crystal & theory & slope of SFE versus solute concentration [mJ/m² per at.%] & SF energy of the undoped metal [mJ/m²] & ΔV per solute atom [Å³] \\
\hline
germanium in silver & r2SCAN & -1.014 & 18.212 & 0.090 \\